{"formula": "NiAl", "sg": "Pm-3m", "case": "[001] step on the (110) surface, unreconstructed, one layer high, from the vicinal (320) surface with terraces 10.1 Å wide, second lowest-energy edge termination in PBEsol at midway chemical potentials, whose least coordinated atom is Ni with 8 neighbours, with 0.5 fewer Al atoms per period than the crystal and its terraces would have", "xc": "PBEsol", "remark": "the same calculation in r2SCAN+rVV10 missed its lab check", "E_step per period (μ halfway between the pure-element limits) [meV]": 921, "step energy per unit length at chemical potentials midway between the pure-element limits [meV/Å]": 321.9, "step formation energy per period in the Ni-rich limit (μ_Ni of pure Ni) [meV]": 582, "step formation energy per period in the Al-rich limit (μ_Al of pure Al) [meV]": 1261}
{"formula": "RuAl", "sg": "Pm-3m", "case": "step along [010] on the Al-ended (100) surface, unreconstructed, one layer high, from the vicinal (201) surface with terraces 6.0 Å wide, second lowest-energy edge termination in PBEsol at midway chemical potentials, whose least coordinated atom is Al with 8 neighbours, with 0.5 fewer Al atoms per period than the crystal and its terraces would have", "xc": "r2SCAN+rVV10 on rescaled PBEsol geometries", "remark": "this method missed its lab check", "E_step per period (μ halfway between the pure-element limits) [meV]": 1232, "step energy per unit length at chemical potentials midway between the pure-element limits [meV/Å]": 413.3, "step formation energy per period in the Ru-rich limit (μ_Ru of pure Ru) [meV]": 882, "step formation energy per period in the Al-rich limit (μ_Al of pure Al) [meV]": 1582}
{"formula": "Al", "sg": "Fm-3m", "case": "[011] step on the (100) surface, unreconstructed, one layer high, from the vicinal (5 -1 1) surface with terraces 7.1 Å wide", "xc": "RPBE on rescaled PBEsol geometries", "remark": "the same calculation in r2SCAN+rVV10 missed its lab check", "step energy per repeat unit along the edge [meV]": 85, "step energy per unit length [meV/Å]": 29.6}
{"formula": "Rh", "sg": "Fm-3m", "case": "step along [011] on the (100) surface, unreconstructed, one layer high, from the vicinal (11 -1 1) surface with terraces 14.7 Å wide", "xc": "PBEsol", "remark": "the same calculation in r2SCAN+rVV10 missed its lab check", "step energy per repeat unit along the edge [meV]": 229, "step energy per unit length [meV/Å]": 85.9}
{"formula": "Cu", "sg": "Fm-3m", "case": "step along [001] on the (110) surface, unreconstructed, one layer high, from the vicinal (210) surface with terraces 3.8 Å wide", "xc": "PBEsol", "remark": "the same calculation in r2SCAN+rVV10 missed its lab check", "step energy per repeat unit along the edge [meV]": 165, "step energy per unit length [meV/Å]": 46.3}
{"formula": "Mo", "sg": "Im-3m", "case": "[001] step on the (110) surface, unreconstructed, one layer high, from the vicinal (310) surface with terraces 4.4 Å wide", "xc": "RPBE on rescaled PBEsol geometries", "remark": "the same calculation in r2SCAN+rVV10 missed its lab check", "step energy per repeat unit along the edge [meV]": 563, "step energy per unit length [meV/Å]": 177.4}
{"formula": "MoSi2", "case": "step along [3-31] on the (110) surface, C11b structure, unreconstructed, one layer high, from the vicinal (2 1 -3) surface with terraces 3.4 Å wide", "xc": "LDA on rescaled PBEsol geometries", "remark": "the same calculation in r2SCAN+rVV10 missed its lab check", "step energy per repeat unit along the edge [meV]": 1378, "step energy per unit length [meV/Å]": 176.9}
{"formula": "CoSi2", "case": "type-B ledge (close-packed, with a triangular microfacet as its riser) on the (111)-oriented surface, fluorite structure, unreconstructed, terrace ending in a whole Si-Co-Si layer, one layer high, from the vicinal (553) surface with terraces 14.1 Å wide, lowest-energy edge termination in PBEsol at midway chemical potentials, whose least coordinated atom is Co with 6 neighbours, stoichiometric", "xc": "RPBE on rescaled PBEsol geometries", "remark": "the same calculation in r2SCAN+rVV10 missed its lab check", "step energy per repeat unit along the edge [meV]": 521, "step energy per unit length [meV/Å]": 136.7}
{"formula": "NiSi2", "case": "type-B ledge (close-packed, with a triangular microfacet as its riser) on the (111)-oriented surface, fluorite structure, unreconstructed, terrace ending in a whole Si-Ni-Si layer, one layer high, from the vicinal (110) surface with terraces 4.4 Å wide, third lowest-energy edge termination in PBEsol at midway chemical potentials, whose least coordinated atom is Si with 3 neighbours, with 1 more Si atom per period than the crystal and its terraces would have", "xc": "RPBE on rescaled PBEsol geometries", "remark": "the same calculation in r2SCAN+rVV10 missed its lab check", "E_step per period (μ halfway between the pure-element limits) [meV]": 1338, "step energy per unit length at chemical potentials midway between the pure-element limits [meV/Å]": 345.5, "step formation energy per period in the Ni-rich limit (μ_Ni of pure Ni) [meV]": 1572, "step formation energy per period in the Si-rich limit (μ_Si of pure Si) [meV]": 1103}
{"formula": "Ru", "sg": "P63/mmc", "case": "step along [-12-10] (that of faces tilted towards (0001)) on the (10-11) surface, unreconstructed, terrace ending in a close pair of planes, one layer high, from the vicinal (20-23) surface with terraces 10.8 Å wide, second lowest-energy edge termination in PBEsol, whose least coordinated atom is Ru with 7 neighbours", "xc": "RPBE on rescaled PBEsol geometries", "remark": "the same calculation in r2SCAN+rVV10 missed its lab check; depends on the convention for the terraces' area, here their perpendicular projection", "step energy per repeat unit along the edge [meV]": 392, "step energy per unit length [meV/Å]": 143.7}
{"formula": "Ir", "sg": "Fm-3m", "case": "open step along [11-2] on the (111) surface, unreconstructed, one layer high, from the vicinal (132) surface with terraces 5.4 Å wide", "xc": "LDA on rescaled PBEsol geometries", "remark": "the same calculation in r2SCAN+rVV10 missed its lab check", "step energy per repeat unit along the edge [meV]": 1527, "step energy per unit length [meV/Å]": 325.9}
{"formula": "TiN", "sg": "Fm-3m", "case": "[011] step on the (100) surface, unreconstructed, one layer high, from the vicinal (5 -1 1) surface with terraces 7.4 Å wide, second lowest-energy edge termination in PBEsol at midway chemical potentials, whose least coordinated atom is Ti with 3 neighbours, with 0.5 fewer N atoms per period than the crystal and its terraces would have", "xc": "RPBE on rescaled PBEsol geometries", "remark": "the same calculation in r2SCAN+rVV10 missed its lab check", "E_step per period (μ halfway between the pure-element limits) [meV]": 1199, "step energy per unit length at chemical potentials midway between the pure-element limits [meV/Å]": 396.0, "step formation energy per period in the Ti-rich limit (μ_Ti of pure Ti) [meV]": 431, "step formation energy per period in the N-rich limit (μ_N of pure N) [meV]": 1966}